Computed values

tetragonal CdSn4Se5(100) (I4/m) (film thickness 4.7 Å) was studied in WC (remark: doubtful), where its work function equals 4.3 eV.
orthorhombic Zn2HfO4(010) (Pbam) (film thickness 9.6 Å) was studied in TASK, where its calculated smallest direct gap equals 4.364 eV.